Calculated properties

Compound, Space group, System, Method, Remark, Result
Pd5Pb7, I4mm, -, optB88-vdW, -, density of states within about 0.4 eV of the Fermi level 0.470 states/eV per atom
ordered HfTa0.5Nb0.5Si0.5Ge0.5, "C2/c, no. 15", -, r2SCAN+SOC, -, density of states within about 0.4 eV of the Fermi level 0.455 states/eV per atom
ordered CdGe0.5Sn1.5Se3, "C2/m, no. 12", -, HSE, -, density of states within about 0.4 eV of the Fermi level 0.102 states/eV per atom
FrPtClF5, Cm, -, HSE, doubtful: it relaxed to a cell whose proportions differ from the given one's by over 8%, density of states within about 0.4 eV of the Fermi level 0.411 states/eV per atom; highest zone-centre vibration of the computed cell 621.5 cm⁻¹; energy of mixing from FrPtF6 and FrPtCl6 in the R-3m structure -18.47 meV/atom
Sc4Al3Ga, Cm, -, r²SCAN, -, density of states within about 0.4 eV of the Fermi level 0.858 states/eV per atom; highest zone-centre vibration of the computed cell 356.9 cm⁻¹
In2AlPd9, "Immm, no. 71", under biaxial strain of +1.6% in the (001) plane, r2SCAN+SOC, -, density of states within about 0.4 eV of the Fermi level 0.482 states/eV per atom
Ga3Ag3S3Te2Se, "P31m, no. 157", -, rev-vdW-DF2, -, density of states within about 0.4 eV of the Fermi level 0.484 states/eV per atom
Ru3WO8, Immm, -, GGA-PBEsol, -, density of states within about 0.4 eV of the Fermi level 0.498 states/eV per atom; shear modulus (Hill average) 91.97 GPa; Young's modulus (Hill average) 248.2 GPa; highest zone-centre vibration of the computed cell 775.6 cm⁻¹; Poisson's ratio (Hill average) 0.349; longitudinal speed of sound in a polycrystal 7.022 km/s
Al5Ru, "I4/mcm, no. 140", same cell size and shape as CoAl5, r²SCAN, -, density of states within about 0.4 eV of the Fermi level 0.387 states/eV per atom
MoSnS2Se2, "P3m1, no. 156", -, TASK, -, density of states within about 0.4 eV of the Fermi level 0.298 states/eV per atom
PdPtTe3S, "Cm, no. 8", -, HSE06+D3(BJ), -, density of states within about 0.4 eV of the Fermi level 0.351 states/eV per atom
AuPSe2, "P1, no. 1", -, rev-vdW-DF2, -, density of states within about 0.4 eV of the Fermi level 0.227 states/eV per atom
NbY6Se12, "R-3, no. 148", -, rMS-RPBEl, -, density of states within about 0.4 eV of the Fermi level 0.487 states/eV per atom
Ti2MoC2Si, P3m1, -, HSE, -, density of states within about 0.4 eV of the Fermi level 0.315 states/eV per atom
Ca3Sr2Ba, "P4/mmm, no. 123", -, GGA-PBEsol, -, density of states within about 0.4 eV of the Fermi level 1.457 states/eV per atom
Co2WTi3, "P4/mmm, no. 123", -, WC, -, density of states within about 0.4 eV of the Fermi level 0.953 states/eV per atom
ZrTiCo2Si2, Imma, -, SCAN, -, density of states within about 0.4 eV of the Fermi level 0.619 states/eV per atom
Sn3Rh4Nb4Sb, "P-43m, no. 215", under biaxial strain of +0.5% in the (111) plane, HSE03, -, "density of states within about 0.4 eV of the Fermi level 0.773 states/eV per atom; energy relative to the unstrained cell 0.828 meV/atom; mean in-plane stress, positive in tension 1.342 GPa"
CdPd2V, "Cmmm, no. 65", -, r2SCAN+SOC, -, density of states within about 0.4 eV of the Fermi level 0.737 states/eV per atom
SnTiS2Se2, "P1, no. 1", -, rVV10, doubtful: it relaxed to a cell whose proportions differ from the given one's by over 8%, density of states within about 0.4 eV of the Fermi level 0.345 states/eV per atom; highest zone-centre vibration of the computed cell 317.4 cm⁻¹
ordered Ta0.5Nb0.5PtPd4, "C2/m, no. 12", +1.5% axial strain in the [100] direction, GGA-PBEsol, -, "density of states within about 0.4 eV of the Fermi level 0.652 states/eV per atom; energy relative to the unstrained cell 1.852 meV/atom; uniaxial stress, positive in tension 2.608 GPa"
Ti2Zr3NbN6, "P-3m1, no. 164", -, r²SCAN, -, density of states within about 0.4 eV of the Fermi level 0.385 states/eV per atom
Pb5SnIr6, "R32, no. 155", -, r²SCAN, -, density of states within about 0.4 eV of the Fermi level 0.501 states/eV per atom; highest zone-centre vibration of the computed cell 177.8 cm⁻¹; energy of mixing from IrSn and IrPb in the P63/mmc structure -0.155 meV/atom
TaFeTe3, "P2_1/m, no. 11", -, MS-B86bl, -, density of states within about 0.4 eV of the Fermi level 0.546 states/eV per atom; spin polarisation near the Fermi level -22.91 %; largest spin moment on one atom 2.445 μB
Ga3B4Sb7, "R3m, no. 160", -, GGA-PBEsol, -, density of states within about 0.4 eV of the Fermi level 0.129 states/eV per atom; shear modulus (Hill average) 43.25 GPa; Young's modulus (Hill average) 108.1 GPa; elastic constant C11 127.6 GPa; elastic constant C12 38.17 GPa; elastic constant C13 38.26 GPa
TaNbAu8, Cmmm, -, GGA-PBEsol, doubtful: it relaxed to a cell whose proportions differ from the given one's by over 8%, density of states within about 0.4 eV of the Fermi level 0.477 states/eV per atom; highest zone-centre vibration of the computed cell 208.2 cm⁻¹; energy of mixing from TaAu4 and NbAu4 in the I4/mmm structure -0.820 meV/atom
LaLuH4, P4/mmm, 1 + 1 superlattice, PBEsol+SOC, -, density of states within about 0.4 eV of the Fermi level 0.273 states/eV per atom
Al4NbZr, "F-43m, no. 216", -, DFT-LDA, -, density of states within about 0.4 eV of the Fermi level 0.412 states/eV per atom
Ga2Co3Sr, "P6/mmm, no. 191", -, r²SCAN, -, density of states within about 0.4 eV of the Fermi level 0.560 states/eV per atom; spin polarisation near the Fermi level -45.81 %; largest spin moment on one atom 1.463 μB
Cu2MgO3, "Pmmn, no. 59", -, TM, -, density of states within about 0.4 eV of the Fermi level 0.378 states/eV per atom
Sn4RhRu, "I422, no. 97", -, GGA-PBEsol, doubtful, density of states within about 0.4 eV of the Fermi level 0.470 states/eV per atom; energy of mixing from RuSn2 and RhSn2 in the I4/mcm structure -6.666 meV/atom
CdMnSn, P4/nmm, -, PBEsol+SOC, not the ground state, "density of states within about 0.4 eV of the Fermi level 0.715 states/eV per atom; largest spin moment on one atom 3.381 μB; largest orbital moment on one atom, in size 0.014 μB"